formula & symmetry & system & theory & remark & magnetization M [Bohr magnetons per atom] \\
\hline
MoCo$_{2}$Al & Fm-3m & +1.5% strain applied along the [001] axis & r²SCAN & - & 0.74 \\
L12 Fe$_{3}$Ni & - & - & WC & - & 2.03 \\
Zr$_{3}$CrN$_{4}$ & C2/m & under an applied pressure of 10 GPa & GGA-PBEsol & - & 0.00 \\
Pb2FeTaO6 & P4/mmm & - & GGA-PBEsol & not the ground state & 0.36 \\
Fe$_{3}$OF$_{5}$ & C2/m & - & r²SCAN & - & 0.07 \\
MnFe$_{2}$CoNi$_{8}$ & Pmm2 & - & WC & - & 1.31 \\
LiFeS$_{2}$ & P-3m1 & - & LDA & - & 0.25 \\
cobalt gallate & Fd-3m & with the lattice vectors of MnGa$_{2}$O$_{4}$ & GGA-PBEsol & - & 0.00 \\
lithium iron nitride & Ibam & under an applied pressure of 4 GPa & GGA-PBEsol & - & 0.08 \\
BaCr$_{2}$Bi$_{2}$O & P4/mmm & - & revPBE & - & 0.99 \\
Rb$_{3}$CrH$_{6}$ & I4/mmm & - & LDA+U & - & 0.30 \\
BaFe$_{2}$PbO$_{6}$ & P4/mmm & (001) in-plane biaxial strain of -0.8% & GGA-PBE & - & 0.72 \\